Computed values

La2CrCo3P4 (space group P-4m2, tetragonal) / PBEsol / spin polarisation near the Fermi level 14.90 % / largest spin moment on one atom 2.002 μB
HfNi7 (space group P-6m2) / PBEsol (remark: doubtful) / spin polarisation near the Fermi level -42.75 %
GaCoF6 (space group R-3, rhombohedral), uniaxially strained by +0.75% along [0001] / v2-sregTM / spin polarisation near the Fermi level -99.99 % / largest spin moment on one atom 3.194 μB
Na3Li3Zn2NiO6 (space group P31m, trigonal) / revTPSS / spin polarisation near the Fermi level -99.62 % / largest spin moment on one atom 1.500 μB
MnFe3Pd3Ni (space group Pmm2, orthorhombic) / mBEEF / spin polarisation near the Fermi level -57.79 % / largest spin moment on one atom 3.950 μB
Nb3VO6 (space group P6322) / r2SCAN / spin polarisation near the Fermi level 88.51 % / largest spin moment on one atom 1.996 μB
LaCr7O12 (space group Im-3, cubic) / PBEsol / spin polarisation near the Fermi level 99.87 % / largest spin moment on one atom 3.119 μB
RuAg6Pd2 (space group Immm, orthorhombic), in the RuPd2Pt6 lattice / GAM / spin polarisation near the Fermi level -59.88 %
VNi3Se4 (space group Imm2, orthorhombic) / r2SCAN / spin polarisation near the Fermi level 8.16 % / largest spin moment on one atom 1.612 μB
NbCu7 (space group Fm-3m), +1.6% biaxial strain in the (001) plane, other dimensions held / PBEsol / spin polarisation near the Fermi level 29.92 %
EuHg (space group Pm-3m, cubic), Pnma symmetry before optimization / HSE06 / spin polarisation near the Fermi level 0.03 % / largest spin moment on one atom 7.032 μB
Ba2CoZnSe6 (space group Fm-3m, cubic) / BLYP / spin polarisation near the Fermi level -31.71 % / largest spin moment on one atom 0.751 μB